Calculated properties

r2SCAN+rVV10 on rev-vdW-DF2 geometries gives an ordered monolayer of C6H6O (R-OH → RO* + H*, R = phenyl, H* on a surface anion) on pristine GaN(10$\bar{1}$0) (remark: this kind of calculation missed its lab check) an energetically most favorable coverage on a per-molecule basis (out of 2.43, 3.04 and 4.06) of 3.04 molecules/nm².
RPBE on rescaled r2SCAN geometries predicts that an isolated 1.19 nm thick (111) slab of Ag (Fm$\bar{3}$m, cubic) (5 atomic layers thick, top surface covered by an ordered hydrogen overlayer at 6.9 atoms nm⁻², T = 300 K, current ∥ [1$\bar{2}$1]) (remark: not checked against measurements) has a ballistic conductance per unit width for a Fermi level shift of -0.2 eV of 10.2 G₀/nm, a ballistic conductance per unit width for a Fermi level shift of -0.1 eV of 9.67 G₀/nm, a ballistic conductance per unit width for a Fermi level shift of +0.1 eV of 9.88 G₀/nm and a ballistic conductance per unit width for a Fermi level shift of +0.2 eV of 9.96 G₀/nm.
DD-r2SCAN predicts that interstitial hydrogen (H$_\text{i}$) in ZnSe (total spin moment of 1 μB in the 0 charge state and 0 μB in the -1 charge state) (remark: one charge is never the lowest (negative U); one vibration describes it poorly; such values missed their lab check) has a Huang–Rhys factor on the q = 0 potential energy surface, starting from the q = -1 structure of 64, an effective phonon frequency ħΩ for charge state 0 in the 0/-1 configuration coordinate diagram of 13 meV, a Huang–Rhys factor on the q = -1 potential energy surface, starting from the q = 0 structure of 56, an effective phonon frequency ħΩ for charge state -1 in the 0/-1 configuration coordinate diagram of 19 meV, an emission linewidth at 0 K for electron capture by the 0 charge state of 0.19 eV and a FWHM at 0 K of the luminescence from hole capture by a centre of charge -1 of 0.19 eV.
r²SCAN gives a Ga atom (bonded to 4 O; 2.87 Å from the defect) at an O vacancy with one H 2.6 Å away (charge -1; as H on metal; the missing O was bonded to 3 In; the metals nearest to the vacant site are In at 1.5 Å, In at 2.0 Å, In at 2.3 Å, Ga at 3.1 Å and Zn at 3.2 Å) in amorphous oxide with a metal composition of In:Ga:Zn = 2:3:1 (remark: not checked against measurements; a learned potential made the glass; metals trap two of the electrons, and in HSE06 such forms are almost never as stable as charge +1; without the cell's charged background, about 0.2 eV higher per unit of positive charge; with the core hole its sign may differ) a Ga 1s binding energy shift in the initial-state approximation, relative to the Ga mean in the pristine film of -0.07 eV and an initial-state Ga 1s core-level binding energy shift relative to the same atom in the defect-free structure of 0.07 eV.
LDA gives polar orthorhombic (Pca21) HfO$_2$ with C on 3.12% of the anion sites and compensating vacancies on 3.12% of the O sites (Hf$_{32}$C$_2$O$_{60}$ supercell, cell shape and volume relaxed to zero stress) (remark: not checked against measurements) a B$_H$ of 233 GPa and a VRH shear modulus of 111 GPa.
rev-vdW-DF2 predicts that H$_2$(ad) on an Ir(211) slab preloaded with 2.2 acac ligands per nm² (1.82 nm² cell, acac: acetylacetonate) (remark: this method missed its lab check on clean surfaces; it may split as it lands) has an adsorption energy ΔE$_{ads}$ (exothermic negative) of -0.10 eV.
HSE06//r2SCAN+rVV10 predicts that the removal of one surface atom as SiF4(g) on α-cristobalite SiO$_2$(101) surface, reconstructed and NH$_2$-decorated, after 4.9 NH$_2$/nm² were exchanged for F (1.63 nm² supercell) (remark: not checked against measurements; a rebuilt layer, which a real surface needn't reach; an upper bound; the surface is metastable, as it has a lower form) has an energy required for removal at the least strongly held site found, any ligands being taken from the surface of 7.21 eV.
transition-state theory on rev-vdW-DF2//r2SCAN+rVV10 predicts that the etch step (*N)SiF3 + HCl(g) → *NH + SiClF3(g) (HCl breaking the last Si-N back bond; once the site has reacted with 2 HF) on amorphous Si$_3$N$_4$ slab bearing 4.3 NH$_2$ and 4.3 NH per square nanometer of surface (Si site with initial Si-F bond lengths of 1.57, 1.58 and 1.59 Å and Si-N of 1.68 Å, cleavage of the 1.68 Å bond, 1.16 nm² surface cell) (remark: r2SCAN+rVV10 missed its lab check on barriers; a higher saddle may lie on the way; its edge-sharing tetrahedra may be unusually reactive; one patch of a glass that a learned potential made; one site of one small amorphous model; the reference surface relaxed to a lower form; the surface is metastable, as it has a lower form) has a log10 of the elementary-step rate per free surface site in s⁻¹ from the gas at p = 1 Torr and T = 250 °C of -17.6 and a log10 of the elementary-step rate per free surface site in s⁻¹ from the gas at p = 1 Torr and T = 600 °C of -9.5.
r²SCAN predicts that tin-doped α-Ga$_2$O$_3$, R-3c, with Sn substituting for 1.56% of the Ga atoms (6.5×10²⁰ /cm³) (periodically repeated neutral dopants, lattice constants fixed at the undoped r2SCAN values, no SOC) (remark: not checked against measurements) has a ΔE$_{VBM}$ (doped minus undoped, host cores aligned) of -0.026 eV, a Bloch character retained by the valence band edge of 98 %, a tin character of the valence band edge of 0.1 %, a ΔE$_C$ on doping (host-core aligned) of -0.067 eV, a spectral weight retained by the conduction band edge of 99 % and a Sn share of the CB edge of 2.1 %.
harmonic transition-state theory on optB88-vdW//rev-vdW-DF2 predicts that the reaction CH3CH2I* → C2H5* + I* on Ru(0001) precovered with 1.3 PhEt per nm² (1.59 nm² cell, PhEt: ethylbenzene) (remark: the same calculation in rev-vdW-DF2 missed its lab check on clean surfaces' barriers) has a log₁₀ of the forward rate constant k$_f$ (s⁻¹) at 200 °C of 9.9, a log₁₀ of the forward rate constant k$_f$ (s⁻¹) at 300 °C of 10.5, a log₁₀ of the forward rate constant k$_f$ (s⁻¹) at 400 °C of 10.9 and a common logarithm of the rate constant of the back reaction in s⁻¹ per site, at 300 °C and unit coverages of -1.4.
PBEsol on HSE06 geometries predicts that the gallium–oxygen complex (GaAl–ON) in AlN (charge 0, spin 1/2, about Cs symmetry, nucleus: Al with 4 N at 1.89 to 1.90 Å, 5.34 Å from the atom with the most spin, mean of 2 alike) (remark: this charge is never the stable one; the isotropic part lacks core polarization) has a ²⁷Al Fermi contact coupling A$_{iso}$ of 9.39 MHz and a ²⁷Al dipolar hyperfine coupling b (A$_∥$ = a$_{iso}$ + 2b) of 0.37 MHz.
ωB97M-V without VV10//ωB97X-D3(BJ) predicts that gaseous HfCl3(hmds) (name: (bis(trimethylsilyl)amido)trichlorohafnium) has a molecular dipole moment of 3.86 D.
LAK on r2SCAN geometries predicts that an H atom (neighbours Ga at 1.64 Å (which has 3 O), In at 2.11 Å (5 O); nearest O at 2.73 and 2.76 Å) at an O vacancy holding two H (charge 0; as two H on metals; the missing O was bonded to 3 In and 1 Ga; nearest metals Ga at 1.9 Å, In at 2.3 Å, In at 2.4 Å, In at 2.8 Å and Zn at 3.3 Å) in low-density amorphous InGaZnO$_4$ (5.53 g/cm³) (remark: such values missed their lab check, which had only other elements; a learned potential made the glass; includes a lasting rearrangement of the glass) has a ²H NMR quadrupolar coupling parameter C_Q of 0.065 MHz and an asymmetry parameter of the nuclear quadrupole interaction of 0.32.
G0W0@ωB97X-D3(BJ)//ωB97X-D3(BJ) predicts that gaseous ZnEtF (name: ethylfluorozinc) (remark: not checked against measurements) has a vertical ionization energy from occupied level 2 (counted from the HOMO, degenerate levels as one) of 12.9 eV, a vertical ionization energy from occupied level 3 (counted from the HOMO, degenerate levels as one) of 13.0 eV, a vertical ionization energy from occupied level 4 (counted from the HOMO, degenerate levels as one) of 13.2 eV, a vertical ionization energy from occupied level 5 (counted from the HOMO, degenerate levels as one) of 13.4 eV, a vertical ionization energy from occupied level 6 (counted from the HOMO, degenerate levels as one) of 13.7 eV and a vertical ionization energy from occupied level 7 (counted from the HOMO, degenerate levels as one) of 14.9 eV.
transition-state theory on HSE06-D3(BJ)//r2SCAN+rVV10 gives the reaction O-H* + Ga(tBu)3 → O-Ga(tBu)2* + isobutane (first ligand exchange) on hydroxylated β-Ga2O3(010), with 5.8 terminal OH and 5.8 bridging OH per nm² (1.37 nm² cell) (remark: r2SCAN+rVV10 missed its lab check on barriers; a lower path may exist) a log10(k/s⁻¹) from the adsorbed state at 100 °C of 0.4, a log10(k/s⁻¹) from the adsorbed state at 200 °C of 3.1, a log10(k/s⁻¹) from the adsorbed state at 300 °C of 4.8 and a log10(k/s⁻¹) from the adsorbed state at 400 °C of 6.1.
r2SCAN-D4/SMD//B3LYP-D4 gives the reaction SiH(SiH$_3$)$_2$-SiH$_3$ + F⁻ (Si-Si cleavage, aqueous, Si cluster model) (explicit solvation by 6 extra waters, 1 molar etchant, direct channel, not via an adduct) (remark: this method missed its lab check; the change with temperature is unreliable) a log10 k (Eyring, per bond, k in s⁻¹, 80 °C, 1 M etchant) of -6.4.
r²SCAN predicts that an In atom (with a share of the trapped electrons; neighbours O at 2.12, 2.13, 2.13 and 2.51 Å; nearest metal Ga at 2.53 Å; 3.01 Å from the defect) at interstitial H (charge -1; as a hydroxyl; nearest metals Ga at 2.2 Å, Ga at 2.4 Å, In at 2.7 Å, In at 3.0 Å and Ga at 3.2 Å) in amorphous InGaO_x (In/Ga = 1/5) (remark: such values missed their lab check, which had only other elements; a learned potential made the glass; metals trap two of the electrons, and in HSE06 such forms are almost never as stable as charge +1; includes a lasting rearrangement of the glass) has a ¹¹⁵In nuclear quadrupole coupling constant (C_Q) of -285 MHz and an asymmetry parameter of the nuclear quadrupole interaction of 0.26.
TASK on r2SCAN+rVV10 geometries gives a shorted metal-ferroelectric-metal structure of Pca2_1 Hf$_{0.5}$Zr$_{0.5}$O$_2$(001) with Ti-terminated TiN(111) as top and bottom electrodes (ordered-alloy film of 8 cation layers, rocksalt TiN strained to the film lattice, monodomain with sharp interfaces, P relative to cubic fluorite, 1/2 N added per outermost cation at the top interface, P directed away from the top electrode) (remark: not checked against measurements; the film became distorted at an interface) an out-of-plane electric field E$_{film}$ (negative if opposed to the polarization P) of -5.3 MV/cm.
r2SCAN+rVV10 + harmonic transition-state theory on rescaled r2SCAN geometries and vibrations predicts that Cl migration by the interstitial mechanism in Ti (P63/mmc) (in the fastest direction, within the (001) plane, under 1 bar each of HCl and H2, as if the solution stayed dilute and no compound formed) (remark: not checked against measurements) has a log10 permeability in atoms/(m·s) at 100 °C of -1.8, a log10 permeability in atoms/(m·s) at 400 °C of 6.5 and a log10 permeability in atoms/(m·s) at 800 °C of 10.5.
r²SCAN gives missing O atom near the interface of amorphous ZrO$_2$ with amorphous SiO$_2$ (4.7 Å into the amorphous ZrO$_2$ from interface 2, site bonded to 2 Zr, E$_F$ at the VBM of amorphous ZrO$_2$, vs. O$_2$ molecules) (remark: one site in one model; includes a wider rearrangement of the stack; not converged with the cell's size; an unsure charge correction; a lower structure may be missing; not checked against measurements) an E$_{form}$(q = +2) of -0.84 eV.
TASK gives oxygen vacancy with 2 incorporated hydrogen atoms near the interface of amorphous HfO$_2$ on amorphous SiO$_2$ (distance from interface 1 into the amorphous HfO$_2$: 2.0 Å) (remark: one site in one model; shallow levels aren't counted; the passivant doesn't stay bonded at the defect; the defect moves or rebonds away from this site) a stable defect charge at E$_F$ − E$_V$ = 0, with E$_V$ that of a-HfO$_2$ of 4 e and a stable charge state with the Fermi level at the conduction band minimum of a-HfO$_2$ of 0.00 e.
HISS gives a Ga dangling bond (backed by three N) after Cl addition, near the interface of SiO$_2$ on the polar faces of GaN (0.6 Å from the SiO$_2$/Ga-face GaN(0001) interface (interface 1), on the GaN side) (remark: one site in one model; a lower structure may be missing; the passivant also bonds to other atoms; the passivant doesn't stay bonded at the defect; the defect moves or rebonds away from this site; the same calculation in HSE06 missed its lab check) a thermodynamic charge transition level ε(+2/0) referenced to the GaN valence band maximum of 0.26 eV.
r2SCAN on HSE06 geometries gives the niobium–fluorine complex (Nb$_\text{Zr}$–F$_\text{i}$) in monoclinic ZrO$_2$ (P2$_1$/c, monoclinic) (charge -2, spin 1, about C1 symmetry, nucleus: Zr with 7 O at 2.08 to 2.25 Å, 3.51 Å from the atom with the most spin) (remark: not checked against measurements) a quadrupole interaction constant eQV_zz/h for zirconium-91 of -17.4 MHz.
RPBE//rev-vdW-DF2 predicts that Si2Cl6 adsorbed on Si-terminated C54-TiSi2(111) precovered with 3.3 (Cp) per nm² (1.82 nm² cell) (remark: the same calculation in rev-vdW-DF2 missed its lab check on clean surfaces; the clean surface's cell may differ in width) has a ΔE$_{ads}$ relative to the clean surface (positive = weaker adsorption) of 0.05 eV.